First-principles data

Sr2HfSnO6 (P4/mmm), at 5 GPa | PBEsol | average electron effective mass 0.33 m_e
orthorhombic Cs2MnTe2 (Ibam, no. 72) | r2SCAN | average electron effective mass 5.00 m_e
orthorhombic YSc2InN4 (Cccm, no. 66) | PBE | average electron effective mass 0.28 m_e
rhombohedral KLiTaNbO6 (R3, no. 146) | PBEsol | average electron effective mass 0.82 m_e